Computed values

Within SCAN+rVV10, tetragonal IrCuO<sub>4</sub> [I4<sub>1</sub>md] is found to have an average DOS within approximately ±0.4 eV of the Fermi level of 0.548 states/eV per atom. cubic PtBr<sub>2</sub> [Pa-3] was studied in DFT-LDA, where its average DOS within approximately ±0.4 eV of the Fermi level equals 0.493 states/eV per atom. hexagonal NbCo<sub>2</sub> [P6<sub>3</sub>/mmc] (-0.8% biaxial strain in the (0001) plane) was studied in HSE06 hybrid DFT, where its average DOS within approximately ±0.4 eV of the Fermi level equals 0.483 states/eV per atom, its spin polarisation of the electronic states near the Fermi level equals -7.71 % and its largest atomic spin magnetic moment equals 2.031 μ_B. triclinic C<sub>20</sub>H<sub>16</sub>Br<sub>4</sub>InS<sub>8</sub>Se<sub>8</sub> [P-1] (at 1 GPa) was studied in rev-vdW-DF2, where its average DOS within approximately ±0.4 eV of the Fermi level equals 0.065 states/eV per atom. orthorhombic Ti<sub>2</sub>PtSiGe [Cmmm] was studied in HISS+SOC (remark: doubtful: the average over energy may be far from the value at the Fermi level itself, and can even change the other way), where its average DOS within approximately ±0.4 eV of the Fermi level equals 0.372 states/eV per atom. rhombohedral Ag<sub>6</sub>SeO<sub>6</sub> [R-3] (+2% biaxial strain in the (11-20) plane) was studied in DFT (PBEsol), where its average DOS within approximately ±0.4 eV of the Fermi level equals 0.228 states/eV per atom, its strain energy per atom equals 2.212 meV atom⁻¹ and its mean biaxial stress (tension positive) equals 1.394 GPa. Within HSEsol, triclinic Co<sub>2</sub>PdSe<sub>4</sub> [P1] (P1 order) is found to have an average DOS within approximately ±0.4 eV of the Fermi level of 0.280 states/eV per atom. Within optB88-vdW, orthorhombic Ru<sub>6</sub>Sn<sub>5</sub>P [Immm] is found to have an average DOS within approximately ±0.4 eV of the Fermi level of 0.627 states/eV per atom. cubic Ti<sub>2</sub>MoRh [Pm-3m] was studied in optB86b-vdW, where its average DOS within approximately ±0.4 eV of the Fermi level equals 0.776 states/eV per atom. monoclinic W<sub>2</sub>Pt<sub>2</sub>S<sub>6</sub>TeSe [Cm] was studied in vdW-DF, where its average DOS within approximately ±0.4 eV of the Fermi level equals 0.348 states/eV per atom. hexagonal TaW<sub>3</sub>S<sub>2</sub>Se<sub>6</sub> [P-6m2] was studied in DFT-LDA, where its average DOS within approximately ±0.4 eV of the Fermi level equals 0.186 states/eV per atom. SrRh2SiGe [Fmm2] (I4mm order) was studied in HSE06 hybrid DFT, where its average DOS within approximately ±0.4 eV of the Fermi level equals 0.235 states/eV per atom. Within rSCAN, trigonal InGa<sub>5</sub>P<sub>2</sub>Bi<sub>4</sub> [P3m1] is found to have an average DOS within approximately ±0.4 eV of the Fermi level of 0.126 states/eV per atom. Within r2SCAN meta-GGA, rhombohedral Ta<sub>7</sub>Pd<sub>6</sub> [R-3m] is found to have an average DOS within approximately ±0.4 eV of the Fermi level of 0.843 states/eV per atom, a VRH shear modulus G of 99.84 GPa, a polycrystalline Young's modulus (Hill) of 261.5 GPa, an elastic tensor component C<sub>11</sub> of 392.2 GPa, an elastic tensor component C<sub>12</sub> of 153.1 GPa and an elastic tensor component C<sub>13</sub> of 145.5 GPa. Within DFT (PBEsol), tetragonal ScTiCu<sub>4</sub>In<sub>2</sub> [P4/mmm] (P4/mmm order with 100% unlike pairs) is found to have an average DOS within approximately ±0.4 eV of the Fermi level of 0.350 states/eV per atom. Within r2SCAN meta-GGA, orthorhombic La<sub>2</sub>MnO<sub>4</sub> [Fmmm] is found to have an average DOS within approximately ±0.4 eV of the Fermi level of 0.139 states/eV per atom, a spin polarisation of the electronic states near the Fermi level of 15.69 % and a largest atomic spin magnetic moment of 4.205 μ_B.